Simulation summary

At the LAK on r²SCAN geometries level, an O atom (bonded to 1 In, 1 Ga and 2 Zn; 3.16 Å from the defect) at an O vacancy (charge 0; the missing O was bonded to 1 Ga and 3 Zn; nearest metals Ga at 1.6 Å, Zn at 1.8 Å, Zn at 1.8 Å, Zn at 3.1 Å and Ga at 3.4 Å) in amorphous InGaZnO4 (cooled at 3 K/ps) (remark: such values missed their lab check; a learned potential made the glass) shows a C_Q(¹⁷O) of 2.64 MHz.